hybrid DFT (HSE06) gives NaCa4Ta3O12 (Im-3m) a calculated energy gap of 4.7 eV.
r²SCAN+D3(BJ) gives CsNaTlPO4 (I-4, #82) a calculated energy gap of 3.8 eV.